Computed values

Formula	System	Method	Remark	Transition-state destabilisation relative to the clean surface, both energies referenced to the gas (positive = less stable) [eV]
dissociation of Mo(acac)3* into Mo(acac)2* and acac* on Mo(110) with 9.1 preadsorbed H atoms per nm²	1.75 nm² cell, acac: acetylacetonate	optB88-vdW//rev-vdW-DF2	the same calculation in rev-vdW-DF2 missed its lab check on clean surfaces' barriers; it binds differently on the clean surface	0.71
the reaction Ir(hfac)(CO)2* → Ir(hfac)(CO)* + CO* on Ir(111) precovered with 15.5 Zn per nm²	1.61 nm² cell, hfac: hexafluoroacetylacetonate	rev-vdW-DF2	this method missed its lab check on clean surfaces' barriers; it binds differently on the clean surface	2.72